DFT results

the gas-phase reaction Si(nPr)(OMe)3 → SiH(nPr)(OMe)2 + HCHO
functional: r2SCAN-D4//PBE0-D3(BJ)
remark: not checked against measurements
reaction enthalpy at 298 K: 211.5 kJ/mol